First-principles data

According to PBEsol, L12 YAl3 (Pm-3m) has a computed band-gap energy of 0.0 eV. According to PBEsol, the Nd-Fe-Sn compound Nd₃FeSn (Pm3̄m, no. 221) (cell parameters taken from Sc₃FeSn) has a total magnetic moment per atom of 1.9 μ_B/atom. At the r2SCAN level, lithium actinium arsenide (Li₃AcAs₂) (P3̄m1, no. 164) shows a formation enthalpy of -1.2 eV atom⁻¹. According to rVV10, cesium scandium bismuth sulfide (Cs₂Sc₂Bi₂S) (I4/mmm, no. 139) has a formation enthalpy of -1.0 eV atom⁻¹. According to PBEsol, yttrium ruthenium silicide (YRu₄Si₆) (I4̄2m, no. 121) (-1.5% strain applied along the [110] axis) has a near-Fermi-level density of states (DOS, window half-width ≈ 0.4 eV) of 0.352 states/eV per atom, an elastic strain energy of 2.389 meV/atom and a uniaxial normal stress (compression negative) of -3.278 GPa. At the LDA level, barium lead tin oxide (BaPbSnO₄) (Cmc2₁, no. 36) (remark: doubtful: it includes the strain energy of another functional's geometry) shows a formation enthalpy of -2.1 eV atom⁻¹. According to PBEsol, Ti₃Cu₄SiGe (P6̄2c, no. 190) has a formation enthalpy of -0.4 eV atom⁻¹. At the PET-OMat-S (machine-learned potential) level, calcium hafnium nitride (CaHfN₂) (Imma, no. 74) (atomic ordering with P1̄ symmetry) shows a G_Hill of 131.9 GPa, a Young's modulus (Voigt–Reuss–Hill average) of 315.7 GPa, a largest normal-mode wavenumber at the simulation cell's Brillouin-zone center of 623.1 cm^-1, an energy relative to the R3̄m ordering of 155.7 meV/atom, a Poisson's ratio (Voigt–Reuss–Hill average) of 0.197 and a v_L (polycrystal) of 6.648 km/s. At the r2SCAN level, HfTiCu (P4/nmm) (+0.75% biaxial strain in the (110) plane) shows a volume of 17 Å^3/atom. At the PBEsol level, RuNi3Cu4 (Cmm2) shows a bulk modulus of 208 GPa. At the r2SCAN level, Be₂HgZnSeTe₃ (Pmm2, no. 25) shows a G_Hill of 28.17 GPa, a Young's modulus (Voigt–Reuss–Hill average) of 72.15 GPa, a Poisson's ratio (Voigt–Reuss–Hill average) of 0.281, a v_L (polycrystal) of 3.904 km/s and an aggregate shear-wave velocity V_S of 2.155 km/s. At the PBEsol level, Cr₂GeN (P6₃/mmc, no. 194) shows a near-Fermi-level density of states (DOS, window half-width ≈ 0.2 eV) of 0.968 states/eV per atom, a spin polarization near E_F of -0.47 % and a highest spin moment of any atom of 0.395 Bohr magnetons. According to HSE06, Hf₃Zr₃Ge₂Si (P6̄2m, no. 189) has a near-Fermi-level density of states (DOS, window half-width ≈ 0.2 eV) of 0.302 states/eV per atom. At the rev-vdW-DF2 level, Hf₂MoSnTe₆S₂ (P2/m, no. 10) shows a total magnetic moment per atom of 0.1 μ_B/atom. At the r2SCAN level, molybdenum indium aluminum carbide (Mo₄InAlC₂) (P6̄m2, no. 187) shows a theoretical density of 8.194 g/cc, an average nearest-neighbor distance ⟨d_NN⟩ of 2.306 Å, a lattice parameter a of 3.062 Å, a unit-cell parameter c of 13.72 Å and an average nearest-neighbor distance at the 3-coordinate Mo site of 2.119 Å. According to SCAN, WMn2Ge (P4/mmm) (+1.5% biaxial strain in the (001) plane) has a near-Fermi-level density of states (DOS, window half-width ≈ 0.2 eV) of 0.279 states/eV per atom, an average Fermi velocity of 4.340 10⁵ m/s, an elastic strain energy of 8.547 meV/atom and an average in-plane stress (σ_xx + σ_yy)/2 (tensile > 0) of 7.412 GPa.